Within PET-OMat-S (machine-learned potential), tetragonal YScCu2 (P4/mmm) is found to have a Hill shear modulus of 33.49 GPa, an isotropic Young's modulus in the Voigt–Reuss–Hill (VRH) scheme of 87.74 GPa, an elastic stiffness coefficient c11 of 108.4 GPa, an elastic stiffness coefficient c12 of 59.16 GPa, an elastic stiffness coefficient c13 of 59.44 GPa and an elastic stiffness coefficient c33 of 120.7 GPa.

Within PBEsol, monoclinic BaAuSbTe3 (P2_1/m) is found to have a Hill shear modulus of 18.21 GPa, an isotropic Young's modulus in the Voigt–Reuss–Hill (VRH) scheme of 46.19 GPa, a Poisson's ratio (Voigt–Reuss–Hill average) of 0.268, a longitudinal sound speed in the polycrystalline material of 2.818 km/s and a transverse wave speed cT in a polycrystalline solid of 1.587 km/s.